Computed values

crystal & space group & case & theory & remark & result \\
\hline
AlGaB$_4$N$_6$ & #8 & Sn substitutional on Al, 1 in 6 & r2SCAN meta-GGA & - & net spin magnetic moment per cell 1 Bohr magnetons; highest spin moment of any atom 0.193 Bohr magnetons \\
GeO2 & Cmmm & B substituting for Ge (site 2 of 2), under +0.75% of biaxial strain in the (110) plane, 25% B & DFT (PBEsol) & doubtful: the moment doesn't fit the electron count, so bands are partly filled on this k-mesh & net spin magnetic moment per cell 0.873 Bohr magnetons; highest spin moment of any atom 0.216 Bohr magnetons \\
lithium chromium oxide (LiCr$_3$O$_8$) & #58 & Mg substitutional on Li, 1 in 4 & r2SCAN+rVV10 & not the ground state & net spin magnetic moment per cell 13 Bohr magnetons; highest spin moment of any atom 2.329 Bohr magnetons \\
chalcopyrite InLiTe$_2$ & #122 & neutral Te-on-In antisite defect, 32-atom cell & DFT-LDA & doubtful & net spin magnetic moment per cell 0.005 Bohr magnetons; highest spin moment of any atom 0.002 Bohr magnetons \\
wurtzite AlN & P63mc & Pb substituting for Al, under +1% of biaxial strain in the (0001) plane, 2.78% Pb & DFT (PBEsol) & - & net spin magnetic moment per cell 1 Bohr magnetons; highest spin moment of any atom 0.166 Bohr magnetons \\
molybdenum telluride (MoTe$_2$) & - & As substitutional on Te in a sheet, 7.14% As & DFT (PBEsol) & doubtful: the moment doesn't fit the electron count, so bands are partly filled on this k-mesh & net spin magnetic moment per cell 0.554 Bohr magnetons; highest spin moment of any atom 0.097 Bohr magnetons \\
Mg3Sb2 & C2/m & neutral Mg vacancy (6-fold site), under -2% of biaxial strain in the (10-10) plane, 30-atom cell & r2SCAN+D3(BJ) & doubtful & net spin magnetic moment per cell 0.451 Bohr magnetons; highest spin moment of any atom 0.039 Bohr magnetons \\
lithium silver tantalum oxide (LiAgTa$_2$O$_6$) & #146 & neutral vacant Ta site (site 2 of 2), 40-atom cell & MS2 & - & net spin magnetic moment per cell 1 Bohr magnetons; highest spin moment of any atom 0.485 Bohr magnetons \\
H$_4$NF & #186 & Si substitutional on N, 1 in 6 & DFT-LDA & - & net spin magnetic moment per cell 1 Bohr magnetons; highest spin moment of any atom 0.098 Bohr magnetons \\
FeCo2Si & Fm-3m & neutral Fe-on-Si antisite, 32-atom cell & DFT (PBEsol) & doubtful & net spin magnetic moment per cell 43.56 Bohr magnetons \\
GeSi$_5$N$_8$ & #82 & neutral vacant N site (next to 3 Si), 28-atom cell & revPBE & - & net spin magnetic moment per cell 1 Bohr magnetons; highest spin moment of any atom 0.292 Bohr magnetons \\
calcite-type FeBO$_3$ & - & In substitutional on Fe, 1 in 8 & LDA+U & - & net spin magnetic moment per cell 5 Bohr magnetons; highest spin moment of any atom 4.192 Bohr magnetons \\
Zn$_2$Pb$_4$SeTe$_5$ & #6 & P substitutional on Te (site 4 of 5), 20% P & PBEsol+U & doubtful & net spin magnetic moment per cell 0.058 Bohr magnetons; highest spin moment of any atom 0.013 Bohr magnetons \\
gallium aluminum phosphide (Ga$_3$AlP$_4$) & #25 & neutral vacant Ga site (site 2 of 2), 32-atom cell & DFT (PBE) & doubtful: the moment doesn't fit the electron count, so bands are partly filled on this k-mesh & net spin magnetic moment per cell 1.861 Bohr magnetons; highest spin moment of any atom 0.136 Bohr magnetons \\
TiGeO$_4$ & #65 & neutral vacant Ti site, 24-atom cell & DFT (PBEsol) & doubtful: the moment doesn't fit the electron count, so bands are partly filled on this k-mesh & net spin magnetic moment per cell 3.513 Bohr magnetons; highest spin moment of any atom 0.584 Bohr magnetons \\
rutile SnO2 & P42/mnm & N substituting for O, 1 in 32 & r2SCAN+D3(BJ)-ATM & - & net spin magnetic moment per cell 1 Bohr magnetons; highest spin moment of any atom 0.727 Bohr magnetons \\
GaIn$_5$Te$_2$Se$_4$ & #156 & neutral Ga-on-Te antisite defect (site 2 of 2), 36-atom cell & PBE+D3(BJ) & doubtful & net spin magnetic moment per cell 0.333 Bohr magnetons; highest spin moment of any atom 0.027 Bohr magnetons \\
rhombohedral B$_4$C & #166 & Ga substitutional on C (2-fold site), 1 in 12 & r2SCAN meta-GGA & doubtful & net spin magnetic moment per cell 0.481 Bohr magnetons; highest spin moment of any atom 0.061 Bohr magnetons \\
demicheleite-(I) (BiSI) & Pnma & neutral Bi vacancy, 24-atom cell & r2SCAN meta-GGA & - & net spin magnetic moment per cell 0.999 Bohr magnetons; highest spin moment of any atom 0.179 Bohr magnetons \\
tungsten molybdenum selenide (WMo$_3$Se$_8$) & #25 & neutral Mo-on-Se antisite defect (site 4 of 4), 24-atom cell & rev-vdW-DF2 & - & net spin magnetic moment per cell 2.003 Bohr magnetons; highest spin moment of any atom 1.508 Bohr magnetons \\
SnGe3Si2N8 & Pm & B substituting for Ge (site 1 of 3), 1 in 6 & r2SCAN+D3(BJ) & doubtful & net spin magnetic moment per cell 0.417 Bohr magnetons; highest spin moment of any atom 0.124 Bohr magnetons \\
Ge2Si & C2/m & neutral Si vacancy, under +0.5% of biaxial strain in the (001) plane ({311} on the underlying cubic axes), 36-atom cell & DFT (PBE) & doubtful & net spin magnetic moment per cell 0.237 Bohr magnetons; highest spin moment of any atom 0.074 Bohr magnetons \\
lithium aluminum hydride (LiAlH$_4$) & #35 & neutral vacant H site (site 1 of 2), under +0.75% of biaxial strain in the (110) plane, 48-atom cell & vdW-DF & - & net spin magnetic moment per cell 1 Bohr magnetons; highest spin moment of any atom 0.237 Bohr magnetons \\
nickel gallium sulfide (NiGa$_2$S$_4$) & - & Sn substitutional on Ga in a sheet, 1 in 8 & r2SCAN meta-GGA & not the ground state; doubtful: the moment doesn't fit the electron count, so bands are partly filled on this k-mesh & net spin magnetic moment per cell 7.875 Bohr magnetons; highest spin moment of any atom 1.395 Bohr magnetons \\
europium silver arsenide (EuAgAs) & #194 & Sn substitutional on As, 25% Sn & DFT-LDA & - & net spin magnetic moment per cell 27.42 Bohr magnetons; highest spin moment of any atom 6.724 Bohr magnetons \\
potassium sodium vanadium fluoride (KNaVF$_6$) & #216 & Fe substitutional on vanadium, 1 in 4 & DFT (PBEsol) & - & net spin magnetic moment per cell 7.001 Bohr magnetons; highest spin moment of any atom 4.142 Bohr magnetons \\
BiF5 & I4/m & Ir substituting for Bi, 1 in 4 & PBE+D3(BJ) & doubtful: the moment doesn't fit the electron count, so bands are partly filled on this k-mesh & net spin magnetic moment per cell 2.657 Bohr magnetons; highest spin moment of any atom 1.401 Bohr magnetons \\
AlGaAsSb & #6 & neutral Al-on-As antisite defect (site 1 of 4), 32-atom cell & DFT (PBE) & doubtful: the moment doesn't fit the electron count, so bands are partly filled on this k-mesh & net spin magnetic moment per cell 1.549 Bohr magnetons; highest spin moment of any atom 0.520 Bohr magnetons \\
Cd4SSe3 & Cm & Bi substituting for Se (site 1 of 3), 1 in 12 & r2SCAN meta-GGA & doubtful: the moment doesn't fit the electron count, so bands are partly filled on this k-mesh & net spin magnetic moment per cell 0.778 Bohr magnetons; highest spin moment of any atom 0.182 Bohr magnetons \\
InGa3O6 & Cm & neutral Ga vacancy (site 1 of 3), 30-atom cell & PBEsol+D3 & - & net spin magnetic moment per cell 3 Bohr magnetons; highest spin moment of any atom 0.654 Bohr magnetons \\
magnesium zinc oxide (MgZn$_7$O$_8$) & #6 & Cu substitutional on Zn (site 7 of 7), 14.3% Cu & DFT (PBE) & - & net spin magnetic moment per cell 1 Bohr magnetons; highest spin moment of any atom 0.581 Bohr magnetons \\
In$_2$SeS & #187 & I substitutional on Se, 1 in 8 & DFT-LDA & doubtful: the moment doesn't fit the electron count, so bands are partly filled on this k-mesh & net spin magnetic moment per cell 0.556 Bohr magnetons; highest spin moment of any atom 0.081 Bohr magnetons \\